First-principles data

At the HSE06 with spin-orbit coupling where it matters, averaged at 300 K, over all directions level, ordered Cd₀.₈Zn₀.₂S (Cmc2₁) (carriers: holes) shows a ⟨mh*⟩ (HSE06) of 1.19 m_0.
At the DFT-r2SCAN level, the La₄Ni₃O₁₀ (110) surface (I4/mmm) shows a surface energy per unit area of 1.22 J/m².